Simulation summary

Formula, System, Method, q_Bader(La) averaged over 3 atoms 2.3 Å from the defect center [e], Bader charge of one La atom 2.4 Å from the defect center [e], q_Bader(O) averaged over 3 atoms 3.0 Å from the defect center [e], q_Bader(O) averaged over 3 atoms 3.2 Å from the defect center [e], Bader charge of one La atom 3.6 Å from the defect center [e], q_Bader(O) averaged over 4 atoms 3.9 Å from the defect center [e]
hexagonal lanthanum sesquioxide, "nitrogen substitutional on oxygen (N_{O}), -1 charge state, on the oxygen site with 4 lanthanum neighbors between 2.37 and 2.45 Å", DFT (r2SCAN), 2.01, 2.01, -1.37, -1.44, 2.08, -1.37